Calculated properties

At the r²SCAN level, orthorhombic LaRuIn4 [Pmma] shows a spectral reflectance R(λ) at 450 nm of 50 %, a spectral reflectance R(λ) at 550 nm of 52 %, a spectral reflectance R(λ) at 633 nm of 56 % and a spectral reflectance R(λ) at 650 nm of 56 %.
According to r²SCAN, tetragonal Sc6RuRh [I4/mmm] has a Sc 3d contribution to N(E_F) in states per eV per Sc atom of 0.54, a Ru 4d contribution to N(E_F) in states per eV per Ru atom of 0.18 and a Rh 4d contribution to N(E_F) in states per eV per Rh atom of 0.18.
At the r²SCAN shifted to the HSE06 gap+SOC level, rhombohedral ordered FrI0.5Cl0.5 [R-3m] shows a long-wavelength index of refraction of 1.69, a high-frequency dielectric constant of 2.87, a 589 nm refractive index of 1.73, a long-wavelength birefringence of 0.010, a Δn at 589 nm of 0.012 and an Abbe no. of 30.
According to r²SCAN, trigonal Ba2YSn2F11 [P32] has an average Bader charge of Ba of 1.75 e, an average Bader charge of Y of 2.38 e, an average Bader charge of Sn of 1.57 e and an average Bader charge of F of -0.82 e.
According to r²SCAN, orthorhombic CdSO4 [Cmcm] has a C44 of 26.9 GPa, a C55 of 45.9 GPa and a C66 of 20.6 GPa.
At the r²SCAN level, orthorhombic NiRuZnAl [Pmmm] shows a C_abs/V of a small sphere in water (400–700 nm) of 17 μm²/μm³ and a C_abs/V of a small sphere in water (700–1350 nm) of 6.0 μm²/μm³.
At the r²SCAN level, orthorhombic Ba2AuGe3 [Fmmm] (remark: metallic, and in good metals electrons carry most of the heat) shows a K/μ of 1.46, a longitudinal sound velocity of 3.84 km s⁻¹, a transverse acoustic velocity of 2.30 km s⁻¹, a mean sound speed of 2.54 km s⁻¹, a T_Debye of 249 K and a minimum phonon thermal conductivity of 0.51 W/m-K.
According to r²SCAN, Ag2AlBO4 [I-4] has a m_e* (DOS) of 0.40 mₑ, a conduction band effective density of states N_c at 300 K of 6.4e+18 cm⁻³, an energy of the next conduction band above the lowest one of 4.89 eV, an effective mass of a hole (m*_h) of 5.6 mₑ, a valence band DOS mass of 20 mₑ and an effective density of states for holes at T = 300 K of 2.3e+21 cm⁻³.